Computed values

rhombohedral ordered Ga₀.₄Al₀.₂In₀.₄N (R3m); TM; enthalpy of formation: -0.41 eV atom⁻¹
cubic PtPdSi (F-43m); DFT (PBEsol); enthalpy of formation: -0.73 eV atom⁻¹
cubic TiOsTl₂ (F-43m); DFT (PBEsol); enthalpy of formation: 0.64 eV atom⁻¹
NaAcTe2 (P63/mmc); DFT (PBEsol); enthalpy of formation: -1.33 eV atom⁻¹
Ga4PAs3 (Pm); PBEsol+D3; enthalpy of formation: -0.33 eV atom⁻¹
Ca6Te2Se3 (C2/m); MACE-MPA-0 (machine-learned potential); enthalpy of formation: -1.64 eV atom⁻¹
rhombohedral LaInS₂ (R-3m); PET-OMAD-S (machine-learned potential); enthalpy of formation: -1.34 eV atom⁻¹
BaZnS2 (R-3m); rMS-RPBEl; enthalpy of formation: -1.30 eV atom⁻¹
rhombohedral SrCu₂Sn (R-3m); hybrid DFT (HSE06) (remark: doubtful: it includes the strain energy of another functional's geometry); enthalpy of formation: -0.32 eV atom⁻¹
CsI3 (R-3m); r2SCAN+rVV10+SOC; enthalpy of formation: -1.24 eV atom⁻¹; vs experiment: CsI3 (orthorhombic, Pnma): formation enthalpy = -361 kJ/mol
chalcopyrite lithium aluminum ditelluride; PET-OMAD-S (machine-learned potential); enthalpy of formation: -0.66 eV atom⁻¹
tetragonal MgScHf (I4mm); hybrid DFT (HSE06); enthalpy of formation: -0.02 eV atom⁻¹
cubic CaAg₂Sn (Fm-3m); PET-MAD-S 1.6 (machine-learned potential); enthalpy of formation: -0.35 eV atom⁻¹
cubic Sc₄FeRu₃ (Im-3m); MACE-MPA-0 (machine-learned potential); enthalpy of formation: -0.42 eV atom⁻¹
HInO2 (R3m); rSCAN (remark: doubtful: it includes the strain energy of another functional's geometry); enthalpy of formation: -1.55 eV atom⁻¹
K2GeSeTe (P21/m); DFT (PBEsol); enthalpy of formation: -0.74 eV atom⁻¹
tetragonal Sc₂HfCu (P4/mmm); DFT (PBEsol); enthalpy of formation: -0.11 eV atom⁻¹
tetragonal MgAl₄ (I4/m); hybrid DFT (HSE06) (remark: doubtful: it includes the strain energy of another functional's geometry); enthalpy of formation: 0.02 eV atom⁻¹
CuHf2Sb3 (P-4m2); DFT (PBEsol); enthalpy of formation: -0.40 eV atom⁻¹
monoclinic SiSSe (P2₁/c); HSE06+D3(BJ); enthalpy of formation: -0.67 eV atom⁻¹
Ni3Ga2Al (P-3m1); hybrid DFT (HSE06); enthalpy of formation: -0.54 eV atom⁻¹
tetragonal Ca₄AsSbO (I4mm); hybrid DFT (HSE06); enthalpy of formation: -1.78 eV atom⁻¹
Ti2PtS4Se2 (P3m1); rVV10; enthalpy of formation: -1.02 eV atom⁻¹
hexagonal IrPdGe (P-62m); PBEsol+SOC (remark: doubtful: it includes the strain energy of another functional's geometry); enthalpy of formation: -0.26 eV atom⁻¹
tetragonal TiHfGe (P4/nmm); r2SCAN+rVV10; enthalpy of formation: -0.45 eV atom⁻¹
Mg2LaNbO6 (R3); DFT (r2SCAN); enthalpy of formation: -3.15 eV atom⁻¹
cubic Co₅In₃ (Im-3m); DFT (r2SCAN); enthalpy of formation: 0.20 eV atom⁻¹
BaCaMg (I4mm); DFT (r2SCAN); enthalpy of formation: -0.03 eV atom⁻¹
orthorhombic Hf₂CuAl (Amm2); r2SCAN+SOC; enthalpy of formation: -0.27 eV atom⁻¹
antiperovskite Mn₃ZnN; MS2; enthalpy of formation: -0.25 eV atom⁻¹
tetragonal In₂Ag₂SnSb (P4mm); MACE-MPA-0 (machine-learned potential); enthalpy of formation: 0.01 eV atom⁻¹
tetragonal YCuP₂ (I-4m2); r2SCAN-L; enthalpy of formation: -0.86 eV atom⁻¹